First-principles data

[rVV10] scheelite-type BaWO₄ in I4₁/a, Hf_W, 1/8 substitution (remark: doubtful: it includes the strain energy of another functional's geometry): substitution energy = 2.3 eV